We ran HSE06 ΔSCF on r2SCAN+rVV10 geometries on a C atom (in C2H5O; bonded to 3 H and C) of the adsorbed product of the step OH* + EtOH → OEt* + H2O on hydroxyl-terminated bixbyite In2O3(111) with 3.4 bridging OH groups per square nanometer (θ = 0.56 nm⁻²) (remark: the product may have lower forms) and found that its core-level C 1s binding energy (from the vacuum level of the adsorbate-free surface, calibrated to one measured line) is 289.23 eV.